Calculated properties

When Cs2LaTh5O11N (Pm) is calculated with HSE06, the formation energy from the elements is -3.3 eV per atom.